compound & case & functional & remark & core-level Ir 4f7/2 binding energy (from the Fermi level, calibrated to one measured line) [eV] & core-level Ir 4f7/2 binding-energy shift (relative to the substrate's own line) [eV] \\
\hline
Ir(111)-(2×2)-O (θ = 1/4, fcc sites) & surface Ir atom (bonded to 9 Ir, and to Cl of the adsorbate; 1.2 Å below the adsorbate-free surface's top heavy atom) beside intact adsorbed AlMe2Cl, coverage 0.98 per nm² & RPBE ΔSCF on r2SCAN+rVV10 geometries & its lab check passed, but had no case like this; at best metastable, as a reacted form is lower & 60.47 & -0.34 \\